| Formula | Symmetry | Case | experiment | Functional | Remark | Result |
|---|---|---|---|---|---|---|
| strontium magnesium selenide SrMgSe$_2$ | #166 | ε$_{biax}$ = +1.5% in the (0001) plane, all other strains zero | - | PBEsol0 | - | computed E$_{gap}$ 3.52 eV |
| copper aluminum sulfide CuAlS$_2$ | #115 | - | CuAlS2 (chalcopyrite, I-42d): bulk modulus = 94 GPa | DFT (r2SCAN) | - | incompressibility 91 GPa |
| Br$_2$NbTe$_2$ | #2 | ε$_{biax}$ = +4.5% in the (001) plane | - | TASK | - | computed E$_{gap}$ 0.83 eV |
| Ti6AlSb2 | P-62m | - | - | hybrid DFT (HSE06) | - | computed E$_{gap}$ 0.00 eV |
| tin sulfide SnS | #156 | ε$_{biax}$ = +1.5% in the (0001) plane, all other strains zero | - | rev-vdW-DF2 | doubtful: it relaxed to a cell whose proportions differ from the given one's by over 8% | energy relative to the unstrained structure 2.466 meV per atom; mean biaxial stress (tension positive) 1.020 GPa |
| SrGeNb2O8 | C2/m | - | - | hybrid DFT (HSE06) | - | E$_{form}$ -2.53 eV per atom |
| HfWSe4 | C2/m | - | - | rVV10 | - | E$_{form}$ -0.68 eV per atom |
| SrNi2Zn3 | P6/mmm | - | - | PBEsol+DMFT | - | maximum PM-phase persistent d-shell moment 0.038 μ_B; maximum instantaneous local moment of a d shell 0.881 μ_B; quasiparticle mass enhancement 1/Z 1.142 |
| Cs2TeI4Cl2 | I4/mmm | - | - | PET-MAD-S 1.6 (machine-learned potential) | - | volume 42.1 Å³/atom |
| cobalt aluminum carbide Co$_8$Al$_3$C | #89 | - | - | PET-OMat-S (machine-learned potential) | - | Voigt–Reuss–Hill shear modulus 28.45 GPa; VRH-averaged elastic modulus E 80.15 GPa; elastic modulus C$_{11}$ 212.6 GPa; elastic modulus C$_{12}$ 174.0 GPa; elastic modulus C$_{13}$ 108.9 GPa; elastic modulus C$_{33}$ 159.8 GPa |
| ordered Mg$_{0.25}$Zn$_{0.75}$S | #215 | ε$_{biax}$ = -3% in the (001) plane | - | DFT (LDA) | - | volume 18.8 Å³/atom |
| Be2SSe | I-42d | +0.8% uniaxial strain along [100] | - | DFT (PBEsol) | - | computed direct band gap 2.571 eV |
| hafnium tin oxide HfSnO$_4$ | #119 | ε$_{biax}$ = +0.8% in the (110) plane | - | hybrid DFT (HSE06) | - | computed E$_{gap}$ 4.86 eV |
| F$_6$IRb | #148 | in the unit cell of CsIF$_6$ | - | r²SCAN+D3(BJ)-ATM | - | wavenumber of the lowest-lying optical phonon at the Brillouin zone centre (negative if imaginary) -83.52 cm^-1; one-third of the trace of the high-frequency dielectric tensor 2.219; polarization-averaged long-wavelength refractive index 1.490; optical anisotropy Δn (n$_e$ − n$_o$) 0.022 |
| Au$_5$Ag intermetallic | #65 | -0.5% [010] uniaxial strain | - | DFT (r2SCAN) | - | cell length a 4.100 Å; lattice constant b 12.48 Å; c-axis lattice parameter 4.097 Å; density 17.32 g/cm3; mean NN distance 2.898 Å; shortest bond length from Ag to its first coordination sphere 2.898 Å |
| Nb3Ru4Ag | I4/mmm | - | - | WC | - | density of electronic states g(E) within roughly 0.2 eV on either side of the Fermi level 0.403 states/eV per atom |
| CaMg$_2$Al$_2$ intermetallic | #139 | - | - | hybrid DFT (HSE06) | - | volume 24.2 Å³/atom |
| As$_2$BaO$_8$Pt | #12 | - | - | SevenNet-l3i5+D3(BJ) (machine-learned potential) | - | incompressibility 59 GPa |
| TaV2MoP4 | Pmm2 | - | - | r²SCAN+D3(BJ)-ATM | - | E$_{form}$ -0.89 eV per atom |
| montroydite (HgO) | Pnma | +2% biaxial strain in the (001) plane, other dimensions held | - | r²SCAN+D3(BJ) | - | computed direct band gap 1.930 eV |
| BeGaB | F-43m | - | - | SevenNet-l3i5 (machine-learned potential) | - | volume 10.3 Å³/atom |
| CaZnAsH | R-3m | - | - | DFT (r2SCAN) | - | computed E$_{gap}$ 1.12 eV |
| calcium lanthanum iron carbide CaLaFe$_2$C$_2$ | #74 | - | - | hybrid DFT (HSE06) | - | density of electronic states g(E) within roughly 0.4 eV on either side of the Fermi level 0.425 states/eV per atom; Voigt–Reuss–Hill shear modulus 38.06 GPa; VRH-averaged elastic modulus E 99.10 GPa; highest Γ-point phonon frequency of the simulation cell 680.0 cm^-1; enthalpy of mixing ΔH$_{mix}$ from the P4/nmm end members CaFeC and LaFeC 11.19 meV per atom; VRH Poisson's ratio 0.302 |
| AuCu$_2$Al intermetallic | #47 | - | - | MN15-L | - | computed E$_{gap}$ 0.00 eV |
| WPtCu intermetallic | #129 | - | - | DFT (r2SCAN) | - | cell length a 2.751 Å; c-axis lattice parameter 11.24 Å; density 17.27 g/cm3; mean NN distance 2.630 Å; shortest bond length from W to its first coordination sphere 2.729 Å; longest W–neighbour distance in the first coordination sphere 2.920 Å |
| half-Heusler BiHfRh | - | - | - | DFT (PBEsol) | - | m$_e$* 0.12 m0 |
| gamma-TiAl | P4/mmm | - | - | DFT (LDA) | - | wavenumber of the lowest-lying optical phonon at the Brillouin zone centre (negative if imaginary) 272.5 cm^-1 |
| palladium hafnium selenide Pd$_3$HfSe$_5$ | #146 | - | - | MACE-MPA-0 (machine-learned potential) | - | incompressibility 71 GPa |
| AgBi2AsS2 | I-4m2 | at 1 GPa | - | hybrid DFT (HSE06) | - | computed E$_{gap}$ 0.00 eV |
| BCaN$_3$Sr$_2$ | #123 | - | - | hybrid DFT (HSE06) | - | computed E$_{gap}$ 1.74 eV |
| w-BN | #186 | -2.4% [11$\bar{2}$0] uniaxial strain | unstrained BN (w-BN, P63mc): a = 2.55, c = 4.213 Å (298 K, X-ray structural analysis); unstrained BN (wurtzite, P63mc): density = 3.48 g/cm³ (300 K) | DFT (r2SCAN) | - | cell length a 2.538 Å; c-axis lattice parameter 4.216 Å; density 3.554 g/cm3; mean NN distance 1.541 Å; shortest bond length from B to its first coordination sphere 1.541 Å; longest B–neighbour distance in the first coordination sphere 1.578 Å |
| ordered SiSe$_{1.5}$S$_{0.5}$ | #5 | - | - | DFT (r2SCAN) | - | m$_e$* 0.50 m0 |